| Crystal | Case | Functional | Remark | Result |
|---|---|---|---|---|
| BC on Ru(10-15) | - | rev-vdW-DF2 | - | shortest bond from adsorbate B to surface Ru 2.10 Å; shortest bond from adsorbate C to surface Ru 1.90 Å; B-C bond length within the adsorbate 1.47 Å |
| gas-phase reaction MoO2Br2 + Si(OH)(OSiH3)3 → MoO2(OSi(OSiH3)3)Br + HBr | second reactant: a molecular model of a lone silanol; surface modeled: silica | ωB97X-D3(BJ) | - | Mo-Br distance (reacting bond in the first reactant) 2.38 Å; Mo-Br Mayer bond order (reacting bond in the first reactant) 1.03; Hirshfeld charge on the Mo in the first reactant 0.83 e; H-O distance (reacting bond in the second reactant) 0.96 Å; H-O Mayer bond order (reacting bond in the second reactant) 0.93 |
| adlayer of atomic O on Ni-terminated δ-Ni2Si(100) (axes b < a < c) | 1.05 nm² cell | rev-vdW-DF2 | the surface itself rearranges; at best metastable in rev-vdW-DF2; may be far too high, as forms that rebuild the surface were set aside | work function (11.5 per nm²) 6.88 eV; mean Bader charge per adsorbate (11.5 per nm²) -1.38 e; work function (15.3 per nm²) 7.12 eV; mean Bader charge per adsorbate (15.3 per nm²) -1.33 e |
| wurtzite GaN | defect pair of a boron-for-gallium substitution and a magnesium-for-gallium substitution, charge -1, C1 symmetry, local vibrational mode: the 7th highest of 8, in a phonon gap | r²SCAN | its lab check passed, but had no case like this | harmonic wavenumber 461 cm-1; harmonic wavenumber (¹⁰B in place of ¹¹B at the defect's B) 466 cm-1 |
| Si at the Σ5 (310)[001] symmetric tilt grain boundary in bcc Mo | substituting for Mo, 6.37 solute atoms per nm² | PBEsol + Landauer transport | the same calculation in r2SCAN missed its lab check on pure metals' clean boundaries; the solute changed the boundary's structure | specific resistance added to the clean boundary's 0.515 fΩ m²; specific resistance 1.15 fΩ m²; mean electron reflection probability 59.3 %; Landauer conductance per area 0.5150 ×10¹⁵ S/m² |
| wurtzite GaN with Li on 2.08% of the cation sites and Zr on 4.17% of the cation sites | stress-free, one quasi-random Ga45Zr2LiN48 cell | r²SCAN | not checked against measurements | lattice constant a 3.204 Å; lattice constant c 5.195 Å |
| gas-phase proton-transfer reaction SiH2I2 + HCOOH → SiHI2OCHO + H2 | - | ωB97X-D3(BJ) | - | activation entropy at 298 K and 1 bar (from separated reactants, singlet path) -171.4 J/(mol K); zero-point contribution to the activation enthalpy (from separated reactants, singlet path) -3.1 kJ/mol |
| oxygen vacancy in amorphous Ga–Zn–O (Ga:Zn = 1:2) | 156-atom sample no. 1, Fermi level at the conduction band minimum, against ½O2 | HISS | a learned potential made the glass; not checked against measurements | lowest formation energy plus long-range migration barrier (charge +2) 5.48 eV |
| non-crystalline In-Zn oxide of metal composition In:Zn = 5:1 | In atom (bonded to 4 O; 3.71 Å from the defect) at an O vacancy holding one H (charge +1; as H on metal; the missing O was bonded to 3 In; nearest metals In at 2.1 Å, In at 2.3 Å, In at 2.5 Å, In at 3.1 Å and In at 3.2 Å) | r²SCAN | not checked against measurements; a learned potential made the glass; without the cell's charged background, about 0.2 eV higher per unit of positive charge; with the core hole its sign may differ | initial-state In 1s binding-energy shift (relative to its element's mean in the defect-free film) -0.22 eV; initial-state In 1s binding-energy shift (relative to the same atom without the defect) -0.04 eV |
| TaO(NH2)⁺ + NH2 dissociation channel of isolated TaO(NH2)2⁺ | - | ωB97M-V//ωB97X-D3(BJ) | not checked against measurements | dissociation energy at 0 K 4.77 eV |
| CsCl-type RhAl(110) surface with an annealed, randomly deposited O coverage of 15.9 nm⁻² | mean of 2 samples, 100 Å² surface cell | LAK + Boltzmann transport | the same calculation in r2SCAN missed its lab check on pure metals; a wider cell would probably scatter more | diffuseness 1 - p of electron scattering (share of drift momentum lost, 0 if specular) 0.453; added resistivity times thickness per surface of a thick film (averaged over current directions) 13.26 μΩ cm nm; added resistivity times thickness per surface of a thick film (current along [001]) 15.17 μΩ cm nm; added resistivity times thickness per surface of a thick film (current along [1-10]) 11.55 μΩ cm nm |
| α-cristobalite SiO2(101) surface with 4.9 single silanol groups per nm² | band of the symmetric C-H stretch of CH3 bonded to C (6 modes per cell) at the reacting site after the step O-H* + Mo(NtBu)2(NMe2)2 → O-Mo(NtBu)2(NMe2)* + HNMe2, 1.6 nm² cell | r2SCAN+rVV10 | such values missed their lab check in r2SCAN+rVV10; the product may have lower forms | harmonic wavenumber (intensity-weighted mean) 3017 cm-1; anharmonic wavenumber (Morse estimate) 2889 cm-1; harmonic wavenumber with D in place of H 2167 cm-1 |
| gas-phase reaction SeMePh → SeMe + Ph | - | ωB97M(2)//PBE0-D3(BJ) | not checked against measurements | bond dissociation enthalpy at 298 K 318.3 kJ/mol |
| 4H-SiC | defect pair of a phosphorus-for-carbon substitution and a vacant carbon site, 4H polytype, charge +2, spin 1/2, on the quasi-cubic site of C and the quasi-cubic site of C, about C1 symmetry, nucleus: Si with 2 C at 1.87 Å, 1 P at 2.21 Å and 1 Si at 2.63 Å, 3.23 Å from the atom with the most spin | DD-PBE0 on HSE06 geometries | the isotropic part lacks core polarization | isotropic ²⁹Si hyperfine coupling a -158 MHz; axial ²⁹Si hyperfine coupling b (A∥ = a + 2b) -14.6 MHz |
| gas-phase dissociative ionization e⁻ + Al(NMe2)2 → Al(NMe2) + NMe2⁺ + 2 e⁻ | - | CCSD(T)//ωB97X-D3(BJ) | not checked against measurements; a ground state's spin is unsure; the ion is taken intact, though it has a lower isomer | thermochemical threshold energy at 0 K 10.95 eV |
| a free-standing (100) film of 6 cation layers cut from polar orthorhombic (Pca21) ZrO2 | polar axis c, 1×2 cell, bare, doped with 1 Sr for Zr and 1 O vacancy per 51 Å² cell, dopants in the middle layers | one-shot HSE06 on r2SCAN+rVV10 orbitals and geometries | not checked against measurements; the doped film is only metastable | solution energy (taking up rock-salt SrO and giving off monoclinic ZrO2) 1.183 eV per Sr |